## tetragonal Ba2Cu2O11Tb2Ti2 (P4/mmm)
r2SCAN+U results
electric field gradient V_zz at Ba: 6.21 ×10²¹ V/m²
asymmetry parameter of the electric field gradient at Ba: 0.00
magnitude of C_Q(Ba): 35.4 MHz
highest ν_NQR(Ba): 17.7 MHz
electric field gradient V_zz at Cu: -9.88 ×10²¹ V/m²
asymmetry parameter of the electric field gradient at Cu: 0.00

## monoclinic Sc3Zr2 (C2/c)
DFT (r2SCAN) results
electric field gradient V_zz at Zr: 5.15 ×10²¹ V/m²
asymmetry parameter of the electric field gradient at Zr: 0.37
magnitude of C_Q(Zr): 21.9 MHz
highest ν_NQR(Zr): 6.41 MHz

## monoclinic Au3Cu4Pd2 (C2/m)
DFT (r2SCAN) results
electric field gradient V_zz at Pd: 2.47 ×10²¹ V/m²
asymmetry parameter of the electric field gradient at Pd: 0.42
magnitude of C_Q(Pd): 39.5 MHz
highest ν_NQR(Pd): 11.5 MHz

## leonardsenite (MgAlF5·2H2O)
DFT (r2SCAN) results
electric field gradient V_zz at H: 3.84 ×10²¹ V/m²
asymmetry parameter of the electric field gradient at H: 0.15
magnitude of C_Q(H): 0.265 MHz
highest ν_NQR(H): 0.209 MHz

## tetragonal InOSc2Y (P4/mmm)
DFT (r2SCAN) results
electric field gradient V_zz at Y: -2.00 ×10²¹ V/m²
asymmetry parameter of the electric field gradient at Y: 0.00
electric field gradient V_zz at Sc: -2.47 ×10²¹ V/m²
asymmetry parameter of the electric field gradient at Sc: 0.12
magnitude of C_Q(Sc): 13.1 MHz
highest ν_NQR(Sc): 2.81 MHz

## orthorhombic As2K8Po (Immm)
r2SCAN+rVV10 results
electric field gradient V_zz at As: -4.17 ×10²¹ V/m²
asymmetry parameter of the electric field gradient at As: 0.16
magnitude of C_Q(As): 31.4 MHz
highest ν_NQR(As): 15.8 MHz
electric field gradient V_zz at Po: 14.7 ×10²¹ V/m²
asymmetry parameter of the electric field gradient at Po: 0.25

## orthorhombic AgCrHfS4 (Imma)
DFT (r2SCAN) results
electric field gradient V_zz at Ag: -4.09 ×10²¹ V/m²
asymmetry parameter of the electric field gradient at Ag: 0.73
electric field gradient V_zz at Cr: -1.06 ×10²¹ V/m²
asymmetry parameter of the electric field gradient at Cr: 0.59
magnitude of C_Q(Cr): 3.84 MHz
highest ν_NQR(Cr): 2.03 MHz

## tetragonal Cu3Mg4Rh (P4/mmm)
DFT (r2SCAN) results
electric field gradient V_zz at Mg: -0.54 ×10²¹ V/m²
asymmetry parameter of the electric field gradient at Mg: 0.98
magnitude of C_Q(Mg): 2.59 MHz
highest ν_NQR(Mg): 0.687 MHz
electric field gradient V_zz at Rh: -1.62 ×10²¹ V/m²
asymmetry parameter of the electric field gradient at Rh: 0.00